Relaxed structures from a DFT study of CoCp(CO)2 adsorbed on α-cristobalite SiO2(101) with 2.4 OSiMe3 and 2.4 OH per nm²

They can include metastable forms and reference structures, such as a clean host or a free molecule. Learned potentials proposed many of the starting structures, and made any amorphous part.

A slab (C19CoH53O66Si36), relaxed in r2SCAN+rVV10 with the first 40 atoms held:
175
Lattice="12.8567 0 0 -2.0524 12.6918 0 0 0 33" pbc="T T F"
H 7.08 2.814 5
H 3.353 5.987 5
H -0.375 9.16 5
H 8.755 12.333 5
H 1.73 0.184 5.474
H 10.859 3.357 5.474
H 7.132 6.53 5.474
H 3.405 9.703 5.474
O 5.86 1.102 6.332
O 2.133 4.275 6.332
O 11.262 7.448 6.332
O 7.535 10.621 6.332
Si 6.589 2.542 6.355
Si 2.862 5.715 6.355
Si -0.866 8.888 6.355
Si 8.264 12.061 6.355
Si 2.254 0.294 6.843
O 9.267 0.518 6.773
Si 11.383 3.467 6.843
O 5.539 3.691 6.773
Si 7.656 6.64 6.843
O 1.812 6.864 6.773
Si 3.929 9.813 6.843
O 10.941 10.037 6.773
O 0 2.816 6.898
O 9.129 5.989 6.898
O 5.402 9.162 6.898
O 1.675 12.335 6.898
Si 5.232 0.017 7.345
O 2.383 1.84 7.29
Si 1.505 3.19 7.345
O 11.512 5.013 7.29
Si 10.634 6.363 7.345
O 7.785 8.186 7.29
Si 6.907 9.536 7.345
O 4.058 11.358 7.29
O 7.806 2.577 7.414
O 4.078 5.75 7.414
O 0.351 8.923 7.414
O 9.48 12.096 7.414
Si 9.104 1.723 7.833
Si 5.376 4.892 7.846
Si 1.648 8.068 7.842
O 10.411 2.671 7.866
O 6.682 5.845 7.866
O 2.957 9.014 7.866
Si 10.777 11.234 7.854
O -0.774 12.188 7.865
O 5.28 0.637 8.835
O 1.551 3.799 8.847
O 10.679 7.001 8.83
O 6.911 10.138 8.854
O 8.883 1.128 9.308
O 5.178 4.297 9.332
O 1.431 7.484 9.328
O 10.574 10.64 9.343
O 9.598 5.064 10.194
O 2.146 11.381 10.21
Si 4.844 0.17 10.317
O 0.507 1.863 10.264
Si 1.139 3.347 10.342
Si 10.248 6.541 10.315
O 5.872 8.221 10.31
Si 6.503 9.707 10.359
O 11.102 0.584 10.644
Si 9.606 1.168 10.746
O 7.372 3.762 10.729
O 3.622 6.933 10.699
Si 5.859 4.316 10.797
Si 2.122 7.517 10.786
O -0.11 10.099 10.753
Si -1.62 10.666 10.822
O 3.725 1.183 10.89
O 0.024 4.356 10.935
O 9.143 7.556 10.909
O 5.406 10.719 10.984
Si 8.872 4.069 11.247
O 6.115 0.23 11.306
Si 12.562 0.882 11.277
O 9.689 2.678 11.331
O 2.411 3.399 11.335
O 11.527 6.561 11.294
Si 5.09 7.215 11.311
O 7.792 9.765 11.326
Si 1.386 10.421 11.277
O 5.904 5.82 11.401
O 2.187 9.019 11.392
O -1.554 12.176 11.403
O 8.736 0.247 11.729
Si 3.644 2.483 11.849
O 5.001 3.358 11.765
Si -0.087 5.689 11.845
O 1.263 6.574 11.766
O 10.363 9.733 11.808
Si 9.008 8.854 11.872
Si 5.323 12.078 11.864
O 8.914 4.701 12.742
O 1.405 11.107 12.747
O 12.471 1.519 12.765
O 5.032 7.787 12.827
H 12.1 2.402 12.86
H 8.434 5.521 12.891
H 0.956 11.952 12.852
H 4.492 8.56 13.024
O 3.422 1.981 13.361
O -0.302 5.269 13.383
O 8.717 8.351 13.365
O 5.157 11.777 13.434
H 7.777 2.225 13.538
H -0.092 8.34 13.501
H 11.06 7.99 13.795
H 6.101 1.859 13.951
H 3.692 5.014 13.986
H 10.011 0.477 14.149
C -0.802 7.945 14.235
H 6.351 9.878 14.246
C 7.13 1.81 14.314
H 6.736 6.128 14.292
H 0.876 3.467 14.463
H 5.149 4.175 14.517
O -0.812 11.727 14.614
Si 7.636 0.061 14.722
Si -0.306 6.233 14.746
Si 3.213 2.717 14.841
C 4.098 4.355 14.758
H 2.128 6.669 14.756
O 2.81 9.382 14.751
Si 8.037 8.143 14.859
C 9.482 0.031 14.993
H 8.291 5.634 15.003
C 7.491 6.373 15.045
H 0.953 1.811 15.057
H -0.774 8.621 15.092
C 6.551 9.235 15.103
H 7.825 11.717 15.137
H 7.217 2.466 15.184
C 1.387 2.809 15.166
H 5.655 8.634 15.272
C 2.016 9.835 15.449
C -0.118 11.209 15.371
H 10.371 5.344 15.503
C 1.394 6.339 15.494
H 4.06 4.896 15.706
H 9.734 0.617 15.883
H 1.735 5.397 15.92
C 11.375 5.403 15.927
H 9.713 9.596 15.942
H 7.001 6.264 16.018
H 6.699 9.875 15.974
H 3.594 12.071 16.012
H 3.649 0.625 16.104
H 5.065 1.682 16.14
H 11.712 4.381 16.118
C 9.31 8.599 16.146
C 3.977 1.666 16.171
H 1.182 3.163 16.18
H 10.145 7.901 16.188
C 4.668 12.099 16.204
H 1.382 7.091 16.289
H 4.984 11.085 16.452
Co 0.869 10.467 16.565
H 11.313 5.921 16.887
H 6.891 0.044 17.076
H 3.667 2.048 17.148
H 8.834 8.621 17.131
H -1.545 10.292 18.029
H 0.116 8.181 18.11
C -0.472 10.327 18.145
C 0.398 9.219 18.18
H -0.071 12.535 18.245
H 2.634 9.143 18.279
C 1.731 9.735 18.27
C 0.318 11.529 18.262
C 1.673 11.162 18.365
H 2.517 11.829 18.441

A slab (C19CoH53O66Si36), relaxed in r2SCAN+rVV10 with the first 40 atoms held:
175
Lattice="12.8567 0 0 -2.0524 12.6918 0 0 0 33" pbc="T T F"
H 7.08 2.814 5
H 3.353 5.987 5
H -0.375 9.16 5
H 8.755 12.333 5
H 1.73 0.184 5.474
H 10.859 3.357 5.474
H 7.132 6.53 5.474
H 3.405 9.703 5.474
O 5.86 1.102 6.332
O 2.133 4.275 6.332
O 11.262 7.448 6.332
O 7.535 10.621 6.332
Si 6.589 2.542 6.355
Si 2.862 5.715 6.355
Si -0.866 8.888 6.355
Si 8.264 12.061 6.355
Si 2.254 0.294 6.843
O 9.267 0.518 6.773
Si 11.383 3.467 6.843
O 5.539 3.691 6.773
Si 7.656 6.64 6.843
O 1.812 6.864 6.773
Si 3.929 9.813 6.843
O 10.941 10.037 6.773
O 0 2.816 6.898
O 9.129 5.989 6.898
O 5.402 9.162 6.898
O 1.675 12.335 6.898
Si 5.232 0.017 7.345
O 2.383 1.84 7.29
Si 1.505 3.19 7.345
O 11.512 5.013 7.29
Si 10.634 6.363 7.345
O 7.785 8.186 7.29
Si 6.907 9.536 7.345
O 4.058 11.358 7.29
O 7.806 2.577 7.414
O 4.078 5.75 7.414
O 0.351 8.923 7.414
O 9.48 12.096 7.414
Si 9.104 1.724 7.832
Si 5.376 4.892 7.846
Si 1.648 8.068 7.842
O 10.411 2.672 7.866
O 6.681 5.845 7.866
O 2.957 9.014 7.866
Si 10.777 11.235 7.854
O -0.773 12.188 7.865
O 5.278 0.64 8.834
O 1.551 3.801 8.846
O 10.679 7.003 8.829
O 6.908 10.138 8.854
O 8.883 1.129 9.308
O 5.18 4.298 9.333
O 1.432 7.484 9.329
O 10.575 10.642 9.344
O 9.603 5.064 10.195
O 2.152 11.383 10.213
Si 4.847 0.173 10.317
O 0.514 1.864 10.265
Si 1.143 3.349 10.342
Si 10.251 6.543 10.315
O 5.876 8.222 10.316
Si 6.505 9.709 10.362
O 11.107 0.588 10.637
Si 9.611 1.17 10.743
O 7.375 3.766 10.73
O 3.624 6.936 10.699
O -0.105 10.104 10.75
Si 5.861 4.317 10.798
Si 2.124 7.518 10.786
Si -1.617 10.668 10.821
O 3.728 1.183 10.895
O 0.028 4.357 10.938
O 9.146 7.556 10.913
O 5.411 10.72 10.992
Si 8.876 4.071 11.248
O 6.123 0.236 11.299
Si 12.565 0.884 11.275
O 9.692 2.679 11.33
O 2.417 3.403 11.332
O 11.533 6.566 11.291
Si 5.091 7.216 11.315
O 7.799 9.768 11.323
Si 1.39 10.422 11.279
O 5.906 5.822 11.402
O 2.189 9.02 11.392
O -1.553 12.177 11.406
O 8.744 0.246 11.726
O 5.005 3.357 11.766
Si -0.084 5.691 11.846
O 1.267 6.575 11.769
O 10.37 9.733 11.807
Si 3.647 2.485 11.85
Si 9.012 8.857 11.873
Si 5.327 12.084 11.863
O 8.919 4.702 12.743
O 12.47 1.521 12.763
O 5.033 7.787 12.831
O 1.408 11.102 12.751
H 12.105 2.407 12.856
H 8.43 5.516 12.896
H 0.951 11.944 12.862
H 4.472 8.541 13.04
O 3.419 1.987 13.363
O -0.305 5.274 13.384
O 8.725 8.36 13.368
O 5.157 11.8 13.437
H 7.729 2.253 13.489
H -0.085 8.346 13.537
H 11.06 8.008 13.808
H 6.069 1.872 13.947
H 3.639 5.021 13.962
H 10 0.621 14.143
H 6.697 6.163 14.229
H 6.348 9.885 14.2
C 7.106 1.841 14.286
C -0.807 7.948 14.257
H 0.856 3.452 14.468
H 5.113 4.213 14.495
Si 7.643 0.105 14.706
C 4.06 4.378 14.739
O 2.878 9.353 14.711
O -0.722 11.718 14.706
Si 3.201 2.727 14.84
Si -0.328 6.226 14.755
H 2.106 6.648 14.798
Si 8.02 8.152 14.851
C 9.492 0.102 14.958
H 8.216 5.64 14.996
C 7.428 6.393 15.009
H 7.861 11.79 15.022
H 0.951 1.795 15.057
H 7.207 2.511 15.145
H -0.783 8.612 15.124
C 6.568 9.29 15.086
C 1.375 2.796 15.168
H 5.666 8.723 15.325
C 2.109 9.801 15.44
C -0.014 11.186 15.44
H 10.336 5.331 15.461
C 1.361 6.324 15.528
H 4.017 4.928 15.681
H 9.74 0.626 15.886
C 11.331 5.384 15.904
H 6.764 9.979 15.909
H 1.692 5.383 15.963
H 6.9 6.292 15.963
H 9.703 9.551 15.995
H 3.624 12.103 16.024
H 3.674 0.65 16.117
H 5.073 1.729 16.141
H 11.664 4.359 16.087
C 3.985 1.696 16.175
H 1.168 3.145 16.183
H 10.108 7.843 16.195
C 9.284 8.554 16.163
C 4.698 12.153 16.207
H 1.34 7.081 16.318
H 5.034 11.15 16.475
Co 1.001 10.425 16.599
H 11.252 5.888 16.871
H 6.917 0.119 17.065
H 8.796 8.554 17.142
H 3.671 2.082 17.15
H -1.366 10.265 18.139
H 0.275 8.135 18.155
H 2.804 9.068 18.246
C 0.567 9.171 18.219
C -0.29 10.289 18.22
C 1.908 9.67 18.27
C 0.517 11.481 18.321
H 0.141 12.493 18.324
C 1.871 11.097 18.378
H 2.725 11.753 18.431
